Computed values

Ir2Cu3 (space group No. 166)
functional: DFT (LDA)
density of states within about 0.2 eV of the Fermi level: 0.642 states/eV per atom